Simulation summary

MACE-MPA-0 (machine-learned potential) gives trigonal K3NaTeSeO8 [P3m1] a formation enthalpy of -1.5 eV per atom. PBE predicts that millerite (NiS) [R3m] has a formation enthalpy of -0.4 eV per atom. In experiments on it, the formation enthalpy is -82 kJ/mol (millerite, 298.15 K). SevenNet-l3i5 (machine-learned potential) predicts that a 2D form of Sn2PbGe3Se6 has a formation enthalpy of -0.3 eV per atom. r2SCAN+rVV10 predicts that a 2D form of rhombohedral Ga3P3H2 [R3m] (1L) (remark: doubtful: it includes the strain energy of another functional's geometry) has a formation enthalpy of -0.3 eV per atom. PET-MAD-S 1.6 (machine-learned potential) gives Cs2SnI6 [Fm-3m] a formation enthalpy of -1.2 eV per atom. PBEsol predicts that rhombohedral TiSn3S4TeSe3 [R3m] has a formation enthalpy of -0.5 eV per atom. PBEsol predicts that rhombohedral Ga4AlIn3O12 [R3] (remark: doubtful: it includes the strain energy of another functional's geometry) has a formation enthalpy of -1.9 eV per atom. r²SCAN predicts that rock-salt silver chloride has a formation enthalpy of -0.6 eV per atom. In the lab, AgCl (Fm-3m) shows a formation enthalpy of -127.1 kJ/mol (298 K). SevenNet-l3i5 (machine-learned potential) predicts that tetragonal InGaAl2N4 [I-4] has a formation enthalpy of -0.8 eV per atom. PBEsol predicts that rhombohedral B2NP [R3m] has a formation enthalpy of -0.4 eV per atom. RPBE gives monoclinic Al4SiO8 [C2/m] (remark: doubtful: it includes the strain energy of another functional's geometry) a formation enthalpy of -2.7 eV per atom. rev-vdW-DF2 gives monoclinic W3MoS5Te3 [Pm] a formation enthalpy of -0.6 eV per atom.